First-principles data

Within rigid-ion Morse (force field), MnZnSn2O6 (R3) is found to have a lowest zone-centre optic mode frequency (negative when imaginary) of 132.6 cm⁻¹. ZrIr2Pd (P4/mmm) (on the lattice of ZrIr2Ni) was studied in PET-OMat-S (machine-learned potential), where its lowest zone-centre optic mode frequency (negative when imaginary) equals 137.2 cm⁻¹. Within PET-OMAD-S (machine-learned potential), Ga3AlSb4 (Amm2) (+1.2% uniaxial strain along [001]) is found to have a lowest zone-centre optic mode frequency (negative when imaginary) of 42.56 cm⁻¹. Sn4GeTe5 (R-3m) was studied in MACE-MPA-0 (machine-learned potential), where its lowest zone-centre optic mode frequency (negative when imaginary) equals -37.46 cm⁻¹. Within PBEsol, LaNiCuGa (R3m) is found to have a lowest zone-centre optic mode frequency (negative when imaginary) of 85.92 cm⁻¹, a phonon-limited basal-plane resistivity at 300 K of 22.10 uOhm cm, a phonon contribution to the c-axis resistivity at 300 K of 69.63 uOhm cm, an electron-phonon coupling constant λ of 0.493 and an average distance an electron travels between collisions at 300 K of 4.757 nm. Within PET-MAD-S 1.6 (machine-learned potential), GaNbO4 (I-4) is found to have a lowest zone-centre optic mode frequency (negative when imaginary) of 63.58 cm⁻¹. Within PBEsol, BaPtInSn2 (Imm2) is found to have a lowest zone-centre optic mode frequency (negative when imaginary) of 48.45 cm⁻¹, an electron-phonon coupling constant λ of 0.437 and an average distance an electron travels between collisions at 300 K of 7.644 nm. Within PBEsol, BeCdSe2 (Cm) (at 1 GPa) is found to have a lowest zone-centre optic mode frequency (negative when imaginary) of 36.57 cm⁻¹, an average high-frequency dielectric constant of 7.023 and a zero-frequency electronic refractive index (directional average) of 2.650. Within r2SCAN, Sc4As3Te (Cmmm) is found to have a lowest zone-centre optic mode frequency (negative when imaginary) of 95.88 cm⁻¹. Within PET-OMat-S (machine-learned potential), In5GaAs2Bi4 (C2) is found to have a lowest zone-centre optic mode frequency (negative when imaginary) of 25.20 cm⁻¹. Within r2SCAN, Cs2NaRhF6 (Fm-3m) is found to have a lowest zone-centre optic mode frequency (negative when imaginary) of 77.35 cm⁻¹, an average high-frequency dielectric constant of 2.484, a zero-frequency electronic refractive index (directional average) of 1.576 and an extraordinary minus ordinary refractive index of 0.000. Within PBEsol, CaLaSe2 (R-3m) is found to have a lowest zone-centre optic mode frequency (negative when imaginary) of 130.7 cm⁻¹, a phonon-limited basal-plane resistivity at 300 K of 29.88 uOhm cm, a phonon contribution to the c-axis resistivity at 300 K of 35.08 uOhm cm, an electron-phonon coupling constant λ of 0.340 and an average distance an electron travels between collisions at 300 K of 6.480 nm. In4BiSb2Se (I-42m) was studied in PBEsol, where its lowest zone-centre optic mode frequency (negative when imaginary) equals 29.50 cm⁻¹. D022 NbPd3 (-1.5% biaxial strain in the (110) plane, other dimensions held) was studied in r2SCAN, where its lowest zone-centre optic mode frequency (negative when imaginary) equals 158.3 cm⁻¹. B20 CoGe was studied in r2SCAN, where its lowest zone-centre optic mode frequency (negative when imaginary) equals 143.5 cm⁻¹. Within MACE-MPA-0 (machine-learned potential), Ba4Hf3TiO12 (Amm2) is found to have a lowest zone-centre optic mode frequency (negative when imaginary) of 57.33 cm⁻¹. MgZnSSe (Pmm2) was studied in PBEsol, where its lowest zone-centre optic mode frequency (negative when imaginary) equals 76.98 cm⁻¹, its mean phonon thermal conductivity κph at a temperature of 300 K equals 13.55 W m-1 K-1 and its average lattice thermal conductivity of the isotopically pure crystal at 300 K equals 14.26 W m-1 K-1. Within r2SCAN, MnNi3Ga2 (P-3m1) (+1.5% biaxial strain in the (0001) plane) is found to have a lowest zone-centre optic mode frequency (negative when imaginary) of 83.99 cm⁻¹. Within PBEsol, LiAsF6 (Fm-3m) is found to have a lowest zone-centre optic mode frequency (negative when imaginary) of -48.27 cm⁻¹, an average high-frequency dielectric constant of 1.912, a zero-frequency electronic refractive index (directional average) of 1.383 and an extraordinary minus ordinary refractive index of 0.000. YAlF6 (Fm-3m) was studied in r2SCAN, where its lowest zone-centre optic mode frequency (negative when imaginary) equals -25.47 cm⁻¹, its average high-frequency dielectric constant equals 1.887, its zero-frequency electronic refractive index (directional average) equals 1.374 and its extraordinary minus ordinary refractive index equals 0.000. GdScO2 (R-3m) (at 12 GPa) was studied in SevenNet-0 (machine-learned potential), where its lowest zone-centre optic mode frequency (negative when imaginary) equals 39.96 cm⁻¹. Within SevenNet-l3i5 (machine-learned potential), TaNbAsP (Pmm2) (-3% biaxial strain in the (001) plane) is found to have a lowest zone-centre optic mode frequency (negative when imaginary) of 59.43 cm⁻¹. Within PBEsol+SOC, AuGaTe2 (I-42d) is found to have a lowest zone-centre optic mode frequency (negative when imaginary) of 26.58 cm⁻¹. PbAgBi (P6_3mc) (on the lattice of CdAgBi) was studied in r2SCAN, where its lowest zone-centre optic mode frequency (negative when imaginary) equals 45.25 cm⁻¹.